First-principles data

Crystal & Case & Method & Remark & Result \\
\hline
gas-phase addition Mo((CH3)3CN)2Cl2 + N2H4 → Mo((CH3)3CNH)((CH3)3CN)(NH2NH)Cl2 & - & PW6B95-D3(BJ)//ωB97X-D3(BJ) (ωB97X-V for some structures) & not checked against measurements & activation enthalpy at 298 K relative to the separated reactants on the singlet surface 55.2 kJ mol⁻¹ \\
single-layer WSe2 with an amorphous HfO2 overlayer & O atom (bonded to 4 Hf at 2.12 to 2.26 Å; 2.4 Å from the defect's centre; 6.5 Å into the amorphous HfO2 from the interface) at an O vacancy (charge 0; 4.2 Å into the amorphous HfO2 from the interface) in a stack & r2SCAN ΔSCF on HSE06+D3(BJ) geometries & atoms' shifts narrowly missed their lab check; one small model of the interface & O 1s BE shift (reference: mean peak position inside the amorphous HfO2, defect absent) 0.20 eV \\